DFT results

r²SCAN+D3(BJ)-ATM run on SnPt3Se8 (space group C2/m) finished: theoretical min. direct gap = 0.773 eV
r2SCAN run on kesterite Cu2GeTe4Zn, +1% biaxial strain in the (110) plane finished: lowest optical phonon frequency at Γ (imaginary shown as negative) = 57.28 cm⁻¹
LDA run on Ag3AuSe2 (space group R32) finished: electron band mass = 0.37 m_0
r2SCAN run on BaSe2Te (space group P4mm), -2% biaxial strain in the (001) plane finished: atomic volume = 31 Å3/atom
PET-OMat-S (machine-learned potential) run on ordered Cd0.6Hg0.4Se (space group R3m), -0.5% biaxial strain in the (10-10) plane finished: lowest optical phonon frequency at Γ (imaginary shown as negative) = 17.94 cm⁻¹
LC-ωPBE run on Al2AsBi3In2 (space group P3m1) finished: theoretical Eg = 3.8 eV
TASK run on Al3As2Bi (space group P3m1) finished: theoretical min. direct gap = 1.276 eV
PET-MAD-S 1.6 (machine-learned potential) run on As4Ga3In3Sb2 (space group P3m1) finished: heat of formation = -0.3 eV/atom
PBEsol run on In2Rh (space group Fm-3m) (remark: doubtful) finished: DOS near EF (about ±0.2 eV) = 0.514 states/eV per atom
MACE-MPA-0 (machine-learned potential) run on Al2C3Ta (space group P-3m1), -1% biaxial strain in the (10-10) plane finished: lowest optical phonon frequency at Γ (imaginary shown as negative) = 80.31 cm⁻¹
SevenNet-l3i5 (machine-learned potential) run on CaInLiLu (space group F-43m) finished: aggregate compressional wave velocity VP = 3.328 km/s, shear sound speed (polycrystalline) = 1.658 km/s, elastic Debye temperature θD = 186.0 K
PBEsol run on Ga2InP3 (space group I-4m2), at 2 GPa (remark: without LO-TO splitting) finished: highest phonon wavenumber at q = 0 (without LO–TO splitting) = 367 cm⁻¹